Relaxed structures from a DFT study of these cases:
- an O vacancy with added H and F near the interface of amorphous SiO2 on amorphous InGaZnO4
- an O vacancy near the interface of amorphous SiO2 on amorphous InGaZnO4

They can include metastable forms and reference structures, such as a clean host or a free molecule. Learned potentials proposed many of the starting structures, and made any amorphous part.

A periodic cell (FGa20HIn20O149Si35Zn20, charge +2), relaxed in r2SCAN:
246
Lattice="11 0 0 0 11 0 0 0 26.3236" pbc="T T T"
O 6.886 4.543 0.024
Si 9.327 10.097 0.127
O 4.718 10.276 0.139
O 7.633 9.978 0.208
O 6.723 1.896 0.437
O 9.783 0.555 0.519
O 1.558 7.466 0.526
Zn 8.846 2.152 0.581
O 4.644 3.753 0.593
Zn 0.453 5.786 0.57
Ga 6.275 0.157 0.733
O 2.131 2.506 0.732
O 2.053 10.401 0.821
In 5.409 5.807 0.923
O 9.549 6.018 1.006
O 6.64 7.485 1.169
O 10.014 9.034 1.178
Zn 3.01 3.882 1.943
In 8.634 7.58 1.887
Ga 0.915 8.745 1.87
In 1.85 1.006 2.179
O 9.089 3.224 2.179
O 1.076 4.747 2.208
O 6.039 10.825 2.511
Zn 4.58 9.414 2.633
O 4.299 5.437 2.684
O 2.697 8.476 2.836
Ga 10.712 3.628 2.876
O 10.972 7.497 3.096
O 6.028 2.88 3.205
O 0.701 10.267 3.156
O 3.477 10.957 3.321
O 0.509 2.066 3.428
Zn 7.87 2.476 3.413
O 3.167 2.569 3.429
Zn 3.665 7.021 3.732
O 8.171 8.577 3.67
Ga 5.545 4.547 3.782
Zn 7.398 10.316 3.843
O 7.007 5.665 3.909
Zn 0.822 5.931 3.869
In 5.005 1.244 3.978
Ga 2.228 9.854 4.144
O 8.543 0.857 4.245
O 5.126 8.278 4.233
O 10.363 4.546 4.521
In 10.615 0.616 4.669
Zn 6.838 7.457 4.809
In 9.973 8.193 4.784
O 2.411 6.17 4.965
Ga 2.488 2.215 5.11
In 8.407 4.972 5.333
O 6.18 10.965 5.294
O 1.711 0.563 5.412
O 4.757 4.626 5.455
O 7.278 3.212 5.67
O 2.627 9.04 5.716
O 10.5 9.862 5.805
O 4.196 1.897 5.89
O 8.599 6.983 5.861
Zn 5.043 9.39 5.91
O 0.213 7.035 6.137
O 1.81 3.553 6.266
Zn 10.803 3.633 6.327
Ga 3.116 4.952 6.258
In 7.859 1.229 6.363
O 10.046 1.841 6.354
Ga 1.934 7.531 6.506
Ga 5.633 3.549 6.718
O 6.187 7.996 6.888
In 1.93 10.486 7.249
O 9.392 4.805 7.316
O 3.184 6.431 7.42
Ga 10.006 6.636 7.497
Ga 4.456 0.978 7.585
O 6.055 1.889 7.633
O 4.259 10.147 7.56
O 8.064 10.514 7.61
Zn 9.953 9.849 7.659
O 6.441 4.975 7.759
O 3.907 3.897 7.864
Zn 5.214 6.631 7.921
Ga 7.494 8.77 7.915
O 2.715 1.228 8.22
O 1.628 8.601 8.209
O 9.204 8.103 8.322
Zn 10.278 1.646 8.371
Ga 2.316 2.997 8.4
O 8.415 2.287 8.485
O 0.267 10.973 8.494
Ga 7.929 4.113 8.573
O 0.497 3.221 8.752
O 0.424 6.124 8.753
Ga 6.75 1.593 9.401
In 2.309 6.963 9.427
O 4.406 7.591 9.52
O 5.022 0.706 9.707
Zn 4.764 4.054 9.726
Ga 10.805 4.677 9.668
O 6.858 8.92 9.703
In 4.728 9.611 9.675
O 8.96 4.938 9.94
O 6.588 3.427 9.996
Zn 0.908 9.621 9.989
O 3.08 3.022 10.207
H 6.704 7.472 10.344
O 3.568 5.525 10.599
O 2.83 10.099 10.723
O 7.591 0.767 10.815
O 6.526 6.576 10.797
In 3.157 1.111 10.933
In 8.308 9.844 10.892
O 10.307 10.334 10.891
O 1.416 7.975 11.137
O 0.58 4.949 11.338
Ga 8.003 5.634 11.34
Ga 4.739 6.725 11.43
O 9.768 2.486 11.453
Zn 2.416 4.221 11.55
F 9.102 7.093 11.747
Ga 10.615 0.887 11.881
In 7.749 2.564 11.919
O 1.307 1.598 11.988
O 4.75 8.498 12.074
O 5.719 2.458 12.413
In 0.386 6.814 12.519
Zn 10.647 3.78 12.625
O 7.622 4.546 12.693
In 2.747 9.027 12.742
O 7.643 9.38 12.815
O 3.63 0.974 13.026
O 4.636 5.664 13.113
O 9.916 0.017 13.437
O 2.312 6.862 13.445
Si 5.113 1.427 13.549
O 2.493 4.147 13.477
O 5.993 0.053 13.648
Ga 5.777 9.134 13.554
O 10.257 5.464 13.651
O 10.462 8.362 13.659
Zn 8.582 7.963 13.766
O 1.378 10.189 13.782
Zn 7.935 0.111 13.947
Si 3.19 5.576 13.947
In 1.952 1.95 14.018
In 5.935 4.095 14.005
O 8.23 2.043 14.068
O 10.888 2.631 14.145
Si 10.852 9.866 14.16
O 6.681 7.73 14.455
O 4.098 9.187 14.53
O 5.044 2.396 14.819
Si 9.507 2.504 15
Si 9.799 5.409 15.213
O 8.684 6.61 15.416
O 9.129 3.986 15.549
O 3.493 5.589 15.523
O 6.403 5.236 15.564
Si 7.023 6.674 15.668
O 10.346 9.948 15.711
O 2.13 1.975 15.987
O 0.084 5.665 16.13
Si 4.08 9.651 16.11
O 9.786 1.495 16.222
O 5.405 10.563 16.271
O 7.91 10.76 16.409
O 2.764 10.474 16.521
Si 9.524 10.965 16.672
O 4.427 3.693 17.089
Si 3.623 5.07 17.068
O 6.689 7.338 17.09
O 4.271 8.412 17.11
Si 2.486 0.959 17.165
Si 6.528 0.152 17.252
O 6.331 1.747 17.418
O 2.113 4.916 17.643
Si 0.602 5.491 17.652
Si 5.293 7.456 17.923
O 3.803 1.371 18.033
Si 4.98 2.482 17.983
O 4.483 6.069 18.011
O 1.261 0.883 18.212
O 9.915 10.725 18.201
O 0.584 6.983 18.282
O 10.597 4.526 18.479
O 6.513 10.469 18.714
Si 10.918 0.689 19.063
O 10.077 2.055 19.27
O 5.769 8.04 19.359
O 5.37 3.053 19.451
O 2.614 8.083 19.606
Si 1.162 7.37 19.731
Si 10.347 3.562 19.76
Si 5.891 9.577 19.915
O 4.358 9.942 20.306
O 3.134 4.01 20.42
O 0.273 0.028 20.478
O 0.176 8.394 20.499
O 1.335 6.011 20.576
O 0.667 3.493 20.676
Si 4.71 3.837 20.688
O 9.12 4.107 20.691
O 5.285 5.345 20.884
Si 3.344 8.814 20.864
Si 1.784 4.557 21.092
Si 0.62 9.716 21.342
O 6.733 9.768 21.27
O 2.195 9.579 21.705
O 4.061 7.651 21.754
O 4.941 3.005 22.054
Si 5.026 6.396 22.087
Si 8.823 3.966 22.277
O 6.485 6.964 22.449
O 7.528 3.047 22.536
O 1.94 4.684 22.691
O 10.844 9.807 22.735
Si 6.761 10.37 22.794
O 6.078 0.834 22.88
O 8.906 8.044 22.88
Si 6.105 2.431 23.009
O 10.159 3.413 23
O 8.553 5.409 23.034
O 8.342 10.613 23.107
Si 7.864 6.88 23.24
O 4.385 5.554 23.349
Si 9.446 9.486 23.426
Si 2.934 5.036 23.898
O 6.088 9.388 23.869
O 5.781 2.88 24.54
Si 10.568 3.419 24.569
O 2.363 6.316 24.736
O 0.733 2.327 24.817
O 2.975 3.674 24.801
O 7.584 6.913 24.854
O 9.709 9.463 25.014
O 2.83 9.067 25.087
O 2.985 0.901 25.163
O 10.903 4.905 25.182
O 9.126 3.152 25.314
Si 2.238 2.353 25.431
In 8.71 5.252 25.634
In 6.197 8.443 25.641
Si 2.754 7.551 25.708
Si 3.13 10.448 25.918
Si 5.949 3.211 26.109
O 4.311 7.273 26.19

A periodic cell (FGa20HIn20O149Si35Zn20, charge +2), relaxed in r2SCAN:
246
Lattice="11 0 0 0 11 0 0 0 26.3236" pbc="T T T"
O 6.88 4.593 0.008
Si 9.32 10.143 0.092
O 7.626 10.022 0.155
O 4.689 10.313 0.188
O 6.708 1.951 0.399
O 9.758 0.606 0.475
Zn 0.476 5.844 0.522
O 1.559 7.524 0.492
Zn 8.83 2.203 0.607
O 4.632 3.823 0.57
Ga 6.283 0.211 0.69
O 2.133 2.553 0.702
O 2.013 10.445 0.781
In 5.422 5.859 0.918
O 9.579 6.068 0.999
O 6.669 7.526 1.174
O 10.007 9.093 1.157
Ga 0.925 8.832 1.823
Zn 3.028 3.94 1.912
In 8.67 7.621 1.908
In 1.872 1.077 2.152
O 9.077 3.322 2.161
O 1.115 4.83 2.164
Zn 4.596 9.493 2.519
O 6.092 10.899 2.47
O 4.332 5.511 2.682
Ga 10.713 3.741 2.823
O 2.692 8.544 2.781
O 10.979 7.58 3.077
O 0.727 10.357 3.111
O 3.515 0.021 3.241
O 6.049 2.986 3.165
O 0.505 2.169 3.335
O 3.198 2.626 3.38
Zn 7.897 2.61 3.464
Zn 3.68 7.109 3.687
O 8.197 8.62 3.696
Ga 5.589 4.643 3.782
Zn 0.891 6.025 3.808
Zn 7.436 10.382 3.803
In 5.043 1.317 3.907
O 7.056 5.774 3.929
O 5.131 8.377 4.133
Ga 2.264 9.93 4.081
O 8.587 0.925 4.197
O 10.375 4.705 4.451
In 10.674 0.713 4.589
Zn 6.807 7.545 4.785
In 10.018 8.259 4.793
O 2.445 6.285 4.952
Ga 2.569 2.332 5.093
O 6.199 0.034 5.226
O 1.792 0.671 5.325
In 8.446 5.115 5.374
O 4.809 4.745 5.457
O 7.362 3.303 5.568
O 2.655 9.127 5.661
O 10.603 9.956 5.731
O 4.292 2.039 5.843
Zn 5.039 9.467 5.807
O 8.644 7.133 5.994
O 10.16 1.978 6.242
O 1.873 3.691 6.165
Zn 10.902 3.772 6.192
O 0.255 7.157 6.191
In 7.95 1.316 6.278
Ga 3.166 5.057 6.264
Ga 1.997 7.622 6.484
Ga 5.682 3.605 6.664
O 6.151 8.002 6.797
In 1.993 10.606 7.162
O 9.503 4.879 7.284
O 3.199 6.517 7.432
O 4.279 10.241 7.44
O 8.129 10.543 7.442
Ga 4.532 1.071 7.533
O 6.166 1.943 7.525
Ga 10.044 6.757 7.546
Zn 10.028 9.976 7.556
O 6.562 4.978 7.704
Ga 7.518 8.793 7.734
O 3.998 4.009 7.912
Zn 5.313 6.666 8.043
O 2.789 1.349 8.126
Zn 10.457 1.8 8.238
O 1.721 8.733 8.211
O 8.542 2.286 8.336
O 0.339 0.092 8.387
O 9.251 8.283 8.395
Ga 8.042 4.091 8.479
Ga 2.486 3.078 8.564
O 0.655 3.328 8.815
O 0.368 6.266 8.848
Ga 6.885 1.537 9.256
In 2.291 7.055 9.428
O 5.121 0.744 9.535
O 6.859 9.041 9.478
In 4.8 9.658 9.487
O 4.4 7.659 9.562
Ga 10.814 4.742 9.677
Zn 4.974 4.225 9.775
O 8.958 4.91 9.9
Zn 1.125 9.773 9.917
O 6.744 3.302 9.963
O 3.33 3.07 10.307
In 8.612 9.779 10.326
O 6.068 5.855 10.54
O 7.763 0.65 10.609
O 3.291 5.681 10.687
O 3.016 10.192 10.732
O 10.513 10.37 10.799
In 3.556 1.175 11.088
Ga 7.686 5.382 11.164
O 1.435 8.083 11.181
O 9.781 2.453 11.429
O 0.538 4.935 11.374
Ga 4.682 6.714 11.395
Zn 2.381 4.197 11.562
Ga 10.727 0.913 11.808
In 7.709 2.395 11.813
F 8.677 6.857 11.756
O 1.451 1.585 11.967
H 6.955 9.142 12.025
O 5.635 1.892 12.159
O 4.77 8.396 12.288
O 7.862 9.322 12.32
In 0.457 6.777 12.508
Zn 10.512 3.801 12.615
O 7.551 4.34 12.649
In 2.713 9.079 12.677
O 4.629 5.565 13.138
O 3.649 0.723 13.253
O 9.933 10.967 13.31
O 2.482 4.083 13.504
O 2.316 6.811 13.467
Zn 8.554 7.811 13.529
O 10.39 8.315 13.531
Si 5.189 1.188 13.563
O 10.209 5.481 13.641
Zn 7.994 10.985 13.606
O 6.064 10.765 13.742
O 1.335 10.113 13.825
Ga 5.468 8.986 13.932
In 1.925 1.922 14.002
O 8.19 1.907 13.951
In 5.99 4.108 14.043
Si 3.18 5.517 13.956
O 10.84 2.578 14.096
Si 10.789 9.8 14.093
O 6.815 7.852 14.469
O 5.318 2.308 14.695
O 3.862 9.072 14.781
Si 9.433 2.42 14.905
Si 9.76 5.343 15.198
O 9.021 3.918 15.417
O 6.356 5.355 15.549
O 3.469 5.582 15.538
O 8.699 6.58 15.469
O 10.175 9.876 15.607
Si 7.069 6.74 15.708
O 2.233 1.973 15.948
O 9.683 1.429 16.145
O 0.055 5.497 16.125
Si 3.917 9.639 16.329
O 5.262 10.551 16.347
O 7.815 10.678 16.51
Si 9.425 10.904 16.626
O 2.615 10.471 16.74
O 4.447 3.663 17.018
Si 3.628 5.041 17.061
O 6.633 7.439 17.081
Si 2.428 1.033 17.218
Si 6.446 0.108 17.301
O 4.184 8.429 17.338
O 6.278 1.708 17.452
Si 0.591 5.395 17.648
O 2.125 4.875 17.658
Si 4.952 2.487 17.996
O 4.519 6.016 18.008
Si 5.275 7.434 17.998
O 3.741 1.42 18.102
O 9.95 10.7 18.123
O 1.153 1.138 18.189
O 0.53 6.9 18.254
O 10.604 4.419 18.479
O 6.409 10.437 18.765
Si 10.857 0.709 19.026
O 9.941 2.004 19.346
O 5.341 3.113 19.435
O 5.788 7.975 19.439
O 2.541 7.97 19.638
Si 1.065 7.303 19.721
Si 10.314 3.508 19.79
Si 5.825 9.531 19.966
O 4.274 9.858 20.305
O 3.101 4.065 20.416
O 0.308 10.986 20.38
O 0.089 8.363 20.455
O 1.17 5.946 20.58
O 0.65 3.41 20.693
Si 4.675 3.87 20.685
O 9.112 4.134 20.699
O 5.283 5.359 20.895
Si 3.263 8.738 20.878
Si 1.723 4.528 21.1
Si 0.556 9.687 21.286
O 6.652 9.779 21.316
O 2.112 9.505 21.706
O 4.003 7.613 21.788
O 4.898 3.013 22.034
Si 5.01 6.393 22.108
Si 8.793 3.986 22.279
O 7.492 3.071 22.517
O 6.451 6.994 22.476
O 1.913 4.701 22.69
O 10.756 9.863 22.654
Si 6.69 10.398 22.829
O 6.025 0.867 22.902
O 8.871 8.072 22.865
Si 6.066 2.466 23.001
O 10.126 3.428 23.001
O 8.526 5.431 23.028
O 8.27 10.631 23.142
Si 7.845 6.9 23.242
O 4.382 5.535 23.358
Si 9.4 9.518 23.408
Si 2.918 5.05 23.892
O 6.001 9.428 23.903
O 5.751 2.946 24.521
Si 10.553 3.443 24.566
O 2.369 6.344 24.724
O 0.719 2.348 24.8
O 2.963 3.69 24.783
O 7.591 6.946 24.858
O 9.722 9.497 24.985
O 2.985 0.929 25.141
O 2.845 9.103 25.061
O 10.903 4.934 25.161
O 9.118 3.192 25.326
Si 2.225 2.375 25.409
In 8.718 5.287 25.649
In 6.212 8.465 25.65
Si 2.764 7.589 25.686
Si 3.118 10.481 25.904
Si 5.934 3.269 26.089
O 4.319 7.315 26.181

A periodic cell (FGa20HIn20O149Si35Zn20), relaxed in r2SCAN:
246
Lattice="11 0 0 0 11 0 0 0 26.3236" pbc="T T T"
O 4.741 10.324 0.045
Si 9.313 10.101 0.116
O 7.623 10.018 0.165
O 9.79 0.569 0.432
O 6.732 1.929 0.4
O 1.526 7.51 0.494
Zn 8.848 2.16 0.589
O 4.635 3.775 0.558
Zn 0.463 5.803 0.571
Ga 6.27 0.196 0.71
O 2.115 2.548 0.696
O 2.08 10.479 0.769
In 5.4 5.835 0.939
O 9.568 6.032 1.015
O 6.686 7.475 1.137
O 9.974 9.048 1.183
Zn 2.973 3.923 1.939
Ga 0.848 8.739 1.905
In 8.655 7.56 1.974
In 1.822 1.04 2.155
O 9.038 3.256 2.155
O 1.046 4.777 2.202
O 6.016 10.847 2.466
Zn 4.535 9.444 2.599
O 4.253 5.451 2.66
O 2.589 8.493 2.816
Ga 10.66 3.664 2.865
O 10.865 7.512 3.117
O 0.66 10.311 3.101
O 5.988 2.928 3.151
O 3.443 10.966 3.268
O 0.452 2.091 3.379
Zn 7.833 2.527 3.442
O 3.125 2.576 3.378
Zn 3.586 7.042 3.696
O 8.135 8.598 3.718
Ga 5.517 4.583 3.776
In 4.964 1.279 3.919
O 6.989 5.705 3.887
Zn 0.746 5.951 3.901
Zn 7.334 10.334 3.863
O 5.059 8.286 4.115
Ga 2.176 9.898 4.129
O 8.514 0.867 4.207
O 10.298 4.585 4.5
In 10.586 0.63 4.645
Zn 6.747 7.476 4.785
O 2.361 6.198 4.945
In 9.924 8.229 4.862
Ga 2.462 2.266 5.081
O 6.058 10.982 5.233
O 1.724 0.594 5.342
O 4.725 4.679 5.444
In 8.352 5.027 5.374
O 7.237 3.222 5.609
O 2.634 9.04 5.673
O 4.189 1.989 5.843
Zn 4.92 9.389 5.828
O 10.748 9.848 5.797
O 8.548 7.043 5.959
O 1.765 3.598 6.199
Ga 3.072 4.975 6.246
O 0.174 7.022 6.174
In 7.83 1.257 6.328
O 10.041 1.858 6.321
Zn 10.773 3.661 6.306
Ga 1.903 7.551 6.494
Ga 5.576 3.535 6.679
O 6.07 7.946 6.736
O 8.163 10.349 7.098
In 1.843 10.497 7.193
O 9.364 4.806 7.321
O 3.137 6.438 7.411
Ga 4.392 1 7.508
O 4.183 10.177 7.491
O 6.016 1.864 7.607
Ga 9.974 6.65 7.565
Zn 9.969 9.824 7.599
O 6.429 4.938 7.725
Ga 7.457 8.729 7.676
O 3.861 3.895 7.865
Zn 5.219 6.614 7.923
O 2.651 1.246 8.12
O 1.615 8.609 8.204
Zn 10.255 1.651 8.34
O 8.363 2.227 8.434
Ga 2.289 2.991 8.443
O 9.145 8.139 8.381
Ga 7.907 4.066 8.547
O 0.208 10.968 8.516
O 0.466 3.219 8.74
O 0.36 6.145 8.829
O 6.76 9.262 9.315
Ga 6.649 1.584 9.405
In 2.301 6.941 9.422
O 4.404 7.563 9.509
In 4.684 9.614 9.54
O 4.935 0.74 9.702
Zn 4.731 4.05 9.71
Ga 10.782 4.652 9.69
O 6.556 3.412 10
O 8.933 4.792 9.966
Zn 0.918 9.601 9.963
O 3.049 2.968 10.238
In 8.356 9.818 10.497
O 3.56 5.492 10.607
O 7.596 0.725 10.742
O 2.814 10.063 10.71
In 3.191 1.063 10.997
O 6.579 6.643 10.998
O 10.338 10.205 10.982
O 1.39 7.923 11.159
Ga 7.897 5.508 11.307
Ga 4.798 6.696 11.339
O 0.574 4.848 11.367
O 9.809 2.34 11.537
Zn 2.43 4.201 11.571
H 7.042 8.034 11.661
F 9.211 6.839 11.784
In 7.788 2.461 11.901
Ga 10.628 0.743 11.961
O 1.332 1.462 12.091
O 4.63 8.402 12.142
O 7.382 8.84 12.178
O 5.761 2.31 12.395
In 0.376 6.715 12.511
Zn 10.647 3.686 12.655
O 7.685 4.407 12.719
In 2.658 8.956 12.695
O 3.713 0.844 13.12
O 4.641 5.569 13.137
O 2.524 4.057 13.515
O 2.286 6.77 13.475
Zn 8.557 7.922 13.506
Ga 5.69 9.039 13.533
O 9.748 10.841 13.519
Si 5.218 1.3 13.56
O 6.164 10.902 13.622
O 10.325 5.351 13.714
O 10.405 8.253 13.721
O 1.296 10.101 13.815
In 2.004 1.908 14.05
In 5.98 4.044 13.976
Si 3.205 5.511 13.955
O 8.275 2.089 14.19
O 10.931 2.559 14.212
Si 10.787 9.752 14.223
Zn 7.943 0.21 14.284
O 6.847 7.906 14.516
O 4.095 9.161 14.59
O 5.253 2.265 14.84
Si 9.574 2.506 15.094
Si 9.863 5.391 15.259
O 8.745 6.573 15.443
O 6.395 5.332 15.466
O 3.484 5.569 15.546
O 9.239 3.97 15.704
Si 7.112 6.714 15.653
O 10.378 9.88 15.807
O 2.2 1.948 16.027
Si 4.119 9.636 16.146
O 0.163 5.694 16.152
O 9.854 1.457 16.297
O 5.432 10.585 16.288
O 7.95 10.774 16.438
O 2.806 10.444 16.603
Si 9.582 10.932 16.737
O 4.462 3.676 17.074
Si 3.665 5.066 17.072
O 6.763 7.328 17.103
Si 2.529 0.939 17.21
O 4.353 8.42 17.167
Si 6.55 0.152 17.28
O 6.372 1.743 17.476
O 2.171 4.935 17.706
Si 0.66 5.515 17.669
Si 5.373 7.433 17.936
Si 5.01 2.487 17.999
O 4.557 6.048 18.01
O 3.84 1.371 18.085
O 1.298 0.864 18.255
O 0.619 7.012 18.291
O 9.938 10.709 18.278
O 10.646 4.552 18.491
O 6.566 10.436 18.72
Si 10.95 0.698 19.105
O 10.118 2.072 19.273
O 5.84 8.008 19.385
O 5.396 3.091 19.453
O 2.648 8.104 19.611
Si 1.193 7.401 19.737
Si 10.379 3.583 19.761
Si 5.949 9.549 19.927
O 4.417 9.931 20.305
O 3.152 4.035 20.419
O 0.296 0.07 20.538
O 0.217 8.435 20.504
O 1.352 6.039 20.579
O 0.691 3.518 20.689
Si 4.726 3.856 20.695
O 9.133 4.114 20.667
O 5.308 5.356 20.898
Si 3.381 8.827 20.869
Si 1.806 4.587 21.097
O 6.795 9.773 21.267
Si 0.66 9.742 21.371
O 2.243 9.616 21.702
O 4.076 7.657 21.76
O 4.943 2.997 22.042
Si 5.053 6.412 22.099
Si 8.827 3.988 22.255
O 6.506 6.996 22.431
O 7.527 3.072 22.502
O 1.964 4.733 22.686
O 8.932 8.064 22.839
O 10.897 9.797 22.769
Si 6.814 10.382 22.794
O 6.121 0.842 22.857
Si 6.118 2.441 23
O 10.154 3.432 22.984
O 8.565 5.44 22.966
O 8.398 10.634 23.09
Si 7.889 6.902 23.222
O 4.412 5.573 23.355
Si 9.476 9.485 23.431
Si 2.949 5.081 23.906
O 6.148 9.387 23.85
O 5.784 2.895 24.516
Si 10.566 3.454 24.558
O 2.381 6.373 24.713
O 0.742 2.368 24.771
O 2.981 3.715 24.783
O 7.619 6.932 24.827
O 9.704 9.427 25.015
O 2.998 0.954 25.097
O 2.829 9.11 25.055
O 10.906 4.943 25.153
O 9.134 3.18 25.311
Si 2.24 2.39 25.407
In 8.711 5.277 25.67
Si 2.747 7.606 25.708
In 6.218 8.467 25.654
Si 3.142 10.505 25.874
Si 5.944 3.24 26.091
O 4.301 7.324 26.203
O 6.866 4.582 26.302

A periodic cell (FGa20HIn20O149Si35Zn20), relaxed in r2SCAN:
246
Lattice="11 0 0 0 11 0 0 0 26.3236" pbc="T T T"
O 4.765 10.327 0.033
Si 9.322 10.09 0.108
O 7.631 10.001 0.162
O 9.786 0.565 0.407
O 6.739 1.919 0.398
O 1.55 7.506 0.496
Zn 8.856 2.157 0.6
O 4.644 3.768 0.559
Zn 0.474 5.802 0.558
Ga 6.287 0.186 0.719
O 2.159 2.532 0.704
O 2.116 10.465 0.791
In 5.413 5.826 0.929
O 9.577 6.037 0.991
O 6.673 7.483 1.145
O 9.996 9.055 1.187
In 8.657 7.561 1.941
Ga 0.907 8.735 1.902
Zn 3.01 3.903 1.96
In 1.908 1.031 2.18
O 9.056 3.259 2.162
O 1.085 4.762 2.171
O 6.063 10.813 2.478
O 4.301 5.432 2.668
Zn 4.623 9.403 2.667
Ga 10.704 3.642 2.833
O 2.692 8.478 2.815
O 10.947 7.5 3.093
O 0.734 10.273 3.131
O 6.018 2.883 3.15
O 0.466 2.049 3.31
O 3.52 10.954 3.309
O 3.159 2.563 3.428
Zn 7.875 2.513 3.465
Zn 3.669 7.023 3.72
O 8.169 8.556 3.705
Ga 5.572 4.551 3.767
Zn 7.417 10.305 3.835
O 7.034 5.674 3.892
Zn 0.821 5.935 3.871
In 5.044 1.242 3.987
Ga 2.257 9.866 4.131
O 8.57 0.843 4.206
O 5.131 8.257 4.218
O 10.384 4.565 4.472
In 10.652 0.623 4.626
In 9.975 8.199 4.823
O 2.422 6.178 4.936
Zn 6.831 7.434 4.859
Ga 2.559 2.239 5.152
In 8.425 4.962 5.344
O 6.187 10.931 5.265
O 1.758 0.589 5.387
O 4.788 4.622 5.439
O 7.317 3.169 5.571
O 2.648 9.048 5.698
O 10.53 9.886 5.8
O 4.26 1.923 5.918
O 8.618 6.965 5.903
Zn 5.038 9.371 5.914
O 0.224 7.023 6.141
In 7.929 1.208 6.324
O 10.134 1.877 6.281
O 1.877 3.59 6.268
Zn 10.882 3.671 6.259
Ga 3.162 4.994 6.251
Ga 1.941 7.546 6.491
Ga 5.66 3.508 6.692
O 6.18 7.952 6.868
In 1.983 10.524 7.242
O 9.476 4.764 7.296
O 3.159 6.442 7.415
Ga 9.994 6.643 7.507
O 4.241 10.158 7.544
O 6.146 1.848 7.59
O 8.067 10.515 7.592
Ga 4.516 0.98 7.653
O 6.557 4.892 7.695
Zn 9.968 9.871 7.663
O 4.024 3.954 7.913
Ga 7.485 8.759 7.898
Zn 5.31 6.575 8.027
O 1.609 8.635 8.188
O 2.767 1.289 8.269
Zn 10.422 1.693 8.287
O 9.209 8.132 8.325
O 8.532 2.197 8.405
Ga 2.446 3.08 8.484
Ga 8.013 4.011 8.521
O 0.311 10.994 8.478
O 0.609 3.244 8.808
O 0.349 6.181 8.82
Ga 6.902 1.425 9.319
In 2.246 7.015 9.401
O 4.366 7.558 9.5
Ga 10.774 4.67 9.646
O 6.816 8.939 9.634
O 5.086 0.687 9.654
In 4.765 9.572 9.659
Zn 5.015 4.086 9.778
O 8.925 4.919 9.908
O 6.764 3.225 9.964
Zn 0.934 9.676 9.957
O 3.286 3.109 10.279
O 6.031 5.75 10.569
O 2.874 10.114 10.723
O 7.633 0.635 10.827
O 3.117 5.784 10.845
In 8.328 9.683 10.818
In 3.236 1.135 10.907
O 10.321 10.275 10.9
Ga 7.711 5.479 11.185
O 1.327 8.09 11.206
Ga 4.654 6.699 11.331
O 0.479 4.829 11.363
O 9.728 2.426 11.45
Zn 2.356 4.171 11.568
Ga 10.633 0.861 11.792
F 8.715 7.019 11.751
O 1.321 1.599 11.949
In 7.701 2.482 11.856
O 4.768 8.446 12.066
O 5.681 2.423 12.391
In 0.489 6.673 12.402
Zn 10.438 3.777 12.628
O 7.672 4.469 12.697
In 2.74 9.025 12.691
O 7.662 9.351 12.833
O 3.601 0.976 13.053
O 4.582 5.634 13.154
O 9.943 10.99 13.423
O 2.418 4.159 13.53
Ga 5.757 9.117 13.524
O 5.969 0.035 13.635
Si 5.091 1.418 13.556
O 2.24 6.876 13.558
Zn 8.444 7.78 13.618
O 10.228 5.527 13.659
Zn 7.93 0.089 13.788
In 5.92 4.104 13.933
O 10.47 8.319 13.934
O 1.403 10.161 13.85
In 1.931 2.016 13.979
Si 3.153 5.578 13.974
O 8.211 1.985 14.091
O 10.844 2.649 14.157
Si 10.886 9.98 14.246
O 6.595 7.683 14.457
O 4.085 9.189 14.523
O 5.059 2.401 14.816
H 10.692 7.853 14.762
Si 9.467 2.487 15.006
Si 9.743 5.397 15.202
O 8.637 6.611 15.399
O 9.091 3.979 15.552
O 6.391 5.186 15.563
O 3.451 5.617 15.562
Si 6.963 6.642 15.661
O 10.394 10.024 15.793
O 2.092 1.948 15.967
O 0.013 5.724 16.136
Si 4.072 9.647 16.091
O 9.753 1.531 16.276
O 5.393 10.562 16.281
O 2.755 10.456 16.538
O 7.909 10.745 16.493
Si 9.5 0.008 16.736
Si 2.473 0.952 17.145
O 4.377 3.703 17.105
Si 3.582 5.084 17.082
O 6.658 7.295 17.099
O 4.258 8.405 17.097
Si 6.508 0.162 17.258
O 6.314 1.76 17.41
Si 0.562 5.526 17.648
O 2.062 4.93 17.652
Si 5.264 7.452 17.923
O 3.788 1.37 18.017
Si 4.958 2.486 17.967
O 4.434 6.076 18.047
O 1.264 0.882 18.219
O 0.568 7.028 18.262
O 9.907 10.75 18.262
O 10.553 4.574 18.482
O 6.474 10.505 18.734
Si 10.934 0.714 19.089
O 10.098 2.085 19.279
O 5.354 3.049 19.439
O 5.749 8.058 19.351
O 2.606 8.13 19.588
Si 1.157 7.415 19.709
Si 10.337 3.597 19.761
Si 5.882 9.588 19.921
O 4.357 9.957 20.341
O 3.132 4.038 20.409
O 0.301 0.071 20.512
O 1.338 6.053 20.543
O 0.17 8.437 20.478
O 0.664 3.549 20.667
Si 4.707 3.837 20.678
O 9.103 4.117 20.686
O 5.3 5.337 20.874
Si 3.341 8.82 20.869
Si 1.788 4.604 21.079
O 6.752 9.77 21.256
Si 0.623 9.738 21.354
O 4.051 7.633 21.725
O 2.194 9.572 21.721
O 4.93 2.991 22.034
Si 5.037 6.395 22.072
Si 8.81 3.97 22.275
O 6.492 6.974 22.41
O 7.516 3.046 22.514
O 1.943 4.75 22.669
O 10.844 9.809 22.741
O 8.91 8.043 22.838
Si 6.77 10.364 22.787
O 6.083 0.828 22.86
Si 6.096 2.426 22.999
O 10.148 3.416 22.989
O 8.542 5.417 23.003
O 8.351 10.61 23.102
Si 7.862 6.888 23.224
O 4.397 5.561 23.331
Si 9.443 9.471 23.426
O 6.103 9.36 23.834
Si 2.936 5.078 23.891
O 5.769 2.883 24.517
Si 10.57 3.444 24.563
O 2.379 6.371 24.705
O 0.746 2.36 24.791
O 2.973 3.712 24.769
O 7.588 6.928 24.828
O 9.7 9.406 25.007
O 3.001 0.943 25.099
O 10.913 4.938 25.144
O 2.843 9.107 25.058
O 9.14 3.176 25.32
Si 2.251 2.384 25.413
In 8.714 5.274 25.649
Si 2.76 7.599 25.7
In 6.202 8.47 25.652
Si 3.163 10.498 25.878
Si 5.95 3.228 26.089
O 4.312 7.305 26.185
O 6.875 4.57 26.294
